Experimentally, EuB6 (Pm-3m) has a = 4.18 Å (CaB6 type). vdW-DF-cx predicts that EuB6 (europium hexaboride) (No. 221) has a unit cell dimension a of 4.144 angstrom.